Simulation summary

When La₂Ru₂Cu in C2/c is calculated with r2SCAN meta-GGA, the d_NN(Ru–Ru) is 2.57 Å, the Ru–Cu nearest-neighbor distance is 2.66 Å and the La–Ru nearest-neighbor distance is 2.70 Å.

We ran r2SCAN meta-GGA on AgInGa in Pmmm and found that its spectral extent of optical hyperbolicity is 0.00 eV and its average interband contribution to Im(ε) in the 800–2500 nm range is 50.

When RbAs2Se4 in P-1 is calculated with HSE06 hybrid DFT, the calculated minimum direct band gap is 2.16 eV and the calculated fundamental gap including spin–orbit effects is 1.81 eV.

When TlCd₃O₄ in Pmn2₁ is calculated with r2SCAN meta-GGA, the 2p orbital population per O atom (occupied states) is 5.2 and the O 2p-band center vs. E_F (occupied states) is -3.95 eV.

We ran r2SCAN meta-GGA on La₂AgGa in P4/mmm and found that its electronic DOS at the Fermi energy is 0.61 per eV per atom.

We ran r2SCAN+U on NpMo₂O₆ in P4₂/mnm and found that its formation energy is -2.48 eV per atom.

When RbAuUSe₂S in C2/m is calculated with r2SCAN+rVV10, the electron effective mass m_e* along the b direction is 6.0 m0.

When ZnGeTeO₆ in P312 is calculated with r2SCAN meta-GGA, the 5s orbital population per Te atom (occupied states) is 0.7, the centre of gravity of the occupied Te 5s states with respect to the top of the valence band is -9.56 eV, the 5p orbital population per Te atom (occupied states) is 1.2, the centre of gravity of the occupied Te 5p states with respect to the top of the valence band is -5.26 eV, the 2p orbital population per O atom (occupied states) is 5.0 and the centre of gravity of the occupied O 2p states with respect to the top of the valence band is -2.55 eV.

We ran r2SCAN meta-GGA on TaMn₂Al₅ in I4/mmm and found that its CIE L* is 78, its redness (a*) is 2, its b* is 2 and its chroma C* is 3.

We ran r2SCAN meta-GGA on PdGeF₆ in P-31c and found that its rigidity modulus is 30.2 GPa, its Young's modulus is 75.9 GPa, its ν is 0.26, its mass density is 5.01 g/cc, its bulk modulus −V(∂P/∂V) is 51.8 GPa and its universal elastic anisotropy index is 1.6.

We ran r2SCAN meta-GGA on La8CoRh2Cu in P2/m and found that its magnetisation μ_0M is 0.016 T and its P(E_F) is 9 %.

When Sr₂Ag₃Zn₂ in C2/m is calculated with r2SCAN meta-GGA, the absorptive part of the interband relative permittivity at 3 eV is 6.1 and the absorptive part of the interband relative permittivity at 5 eV is 3.2.

We ran r2SCAN+U+rVV10 on CaMnCl₄ in P2/m and found that its formation energy is -2.15 eV per atom.

When Ba₃SrPa₂O₉ in C2 is calculated with HSE06 hybrid DFT, the calculated energy band gap is 5.19 eV.

When Ruddlesden–Popper Na₂La₂Ti₃O₁₀ is calculated with r2SCAN meta-GGA, the stiffness coefficient c11 is 283 GPa, the stiffness coefficient c12 is 71.7 GPa, the stiffness coefficient c13 is 89.2 GPa, the stiffness coefficient c33 is 173 GPa, the stiffness coefficient c44 is 50.0 GPa and the stiffness coefficient c66 is 92.6 GPa.

When Ca₂Cu₇Al₁₂ in P-3 is calculated with r2SCAN meta-GGA, the average volume of calcium atoms by Bader partitioning is 13.6 Å^3, the average volume of copper atoms by Bader partitioning is 26.0 Å^3 and the average volume of aluminum atoms by Bader partitioning is 10.9 Å^3.

We ran r2SCAN meta-GGA on ZrNiSi₂ in Cmcm and found that its stiffness coefficient c44 is 73.9 GPa, its stiffness coefficient c55 is 104 GPa and its stiffness coefficient c66 is 91.5 GPa.

We ran HSE06 hybrid DFT on Cs3Rb2ReO6 in C2/m and found that its calculated energy band gap is 3.59 eV.

We ran r2SCAN meta-GGA on Sr₆PdPt₂ in P-31m and found that its Sr–Pt nearest-neighbor distance is 3.01 Å and its Sr–Pd nearest-neighbor distance is 3.10 Å.

When Rb₃CaF₆ in P-1 is calculated with r2SCAN meta-GGA, the 4p orbital population per Rb atom (occupied states) is 6.0, the centre of gravity of the occupied Rb 4p states with respect to the top of the valence band is -7.29 eV, the 2p orbital population per F atom (occupied states) is 5.7 and the centre of gravity of the occupied F 2p states with respect to the top of the valence band is -1.02 eV.

When ZrBr₂Cl₂ in P2/c is calculated with HSE06 hybrid DFT, the calculated energy band gap is 4.04 eV.

We ran r2SCAN meta-GGA on Ba₂PtAuZn₆ in Fm-3m and found that its absorptive part of the interband relative permittivity at 0.5 eV is 4.1, its absorptive part of the interband relative permittivity at 0.75 eV is 14, its absorptive part of the interband relative permittivity at 1 eV is 15, its absorptive part of the interband relative permittivity at 1.25 eV is 6.1, its absorptive part of the interband relative permittivity at 1.5 eV is 7.7 and its absorptive part of the interband relative permittivity at 2 eV is 18.

We ran r2SCAN+rVV10 on Na₃Tl₃GeI₈ in R-3m and found that its Ge–I nearest-neighbor distance is 3.05 Å, its Na–I nearest-neighbor distance is 3.18 Å and its Tl–I nearest-neighbor distance is 3.46 Å.

When PbInF₄ in P-1 is calculated with r2SCAN + SOC, the VB spin splitting is 0.00 meV, the valence-band linear Rashba/Dresselhaus spin-splitting coefficient is 0.00 eV Å, the conduction-band spin splitting is 0.00 meV and the spin-splitting strength α in the conduction band is 0.00 eV Å.

When Y₃MnCo₈ in R3m is calculated with r2SCAN meta-GGA, the mean Bader effective charge Q_B of Y is 1.49 e, the mean Bader effective charge Q_B of Mn is 0.38 e and the mean Bader effective charge Q_B of Co is -0.61 e.

We ran r2SCAN meta-GGA on Nb₄NiSi in I422 and found that its absorptive part of the interband relative permittivity at 0.5 eV is 104, its absorptive part of the interband relative permittivity at 0.75 eV is 58, its absorptive part of the interband relative permittivity at 1 eV is 48, its absorptive part of the interband relative permittivity at 1.25 eV is 38, its absorptive part of the interband relative permittivity at 1.5 eV is 30 and its absorptive part of the interband relative permittivity at 2 eV is 22.

When AgCu2SiS4 in I-42m is calculated with r2SCAN meta-GGA, the bare conduction-electron plasma energy E_p is 1.95 eV, the lowest unscreened intraband plasma energy over electric-field directions is 1.77 eV, the lowest-energy plasmon is 17.99 eV, the solar-weighted absorptance of an optically thick sample is 75 %, the daylight transmittance of a 10 nm film is 92 % and the spectral extent of optical hyperbolicity is 0.00 eV.

When Sr₂PdCu in R3m is calculated with r2SCAN+rVV10, the stiffness coefficient c11 is 64.7 GPa, the stiffness coefficient c12 is 30.7 GPa, the stiffness coefficient c13 is 11.0 GPa, the stiffness coefficient c33 is 34.0 GPa, the stiffness coefficient c44 is 6.0 GPa and the stiffness coefficient c14 is 2.3 GPa.

When (NH₄)₂Ni(SO₄)₂·6H₂O in P2₁/c is calculated with r2SCAN+U+rVV10 shifted to the HSE06 gap, the static refractive index n(0) is 1.53, the ε_∞ is 2.33, the refractive index at a wavelength of 589 nm is 1.53, the Δn (long-wavelength limit) is 0.015, the birefringence (λ = 589 nm) is 0.016 and the Abbe number V_d is 81. Measurements on (NH4)2Ni(SO4)2·6H2O (P21/c) find a refractive index of 1.5007 (monoclinic, at 589 nm) and a size of the birefringence of 0.0132 (monoclinic Tutton's salt, single crystal, at 589 nm).

When Ni₄CuN in C2/c is calculated with r2SCAN meta-GGA, the average volume of nickel atoms by Bader partitioning is 10.4 Å^3, the average volume of copper atoms by Bader partitioning is 11.5 Å^3 and the average volume of nitrogen atoms by Bader partitioning is 7.3 Å^3.

When C12H14B2F8N2 in P21/c is calculated with r2SCAN+rVV10, the V_zz(B) is -0.055 ×10²¹ V/m², the boron electric field gradient (EFG) asymmetry parameter is 0.99, the B quadrupolar coupling magnitude is 0.054 MHz, the highest B NQR frequency is 0.031 MHz, the V_zz(N) is -1.43 ×10²¹ V/m² and the nitrogen electric field gradient (EFG) asymmetry parameter is 0.09.

We ran r2SCAN+U shifted to the HSE06 gap on KMn(CO3)(PO4) in P21 and found that its absorption threshold for vertical transitions at α = 1 μm⁻¹ is 3.68 eV, its calculated optical absorption onset relative to E_g is 0.20 eV, its absorption threshold for vertical transitions at α = 10 μm⁻¹ is 3.75 eV, its α_direct at λ = 589 nm is 0.00 per μm and its ideal solar cell efficiency for a 0.5 μm thick absorber with direct absorption only is 0.8 %.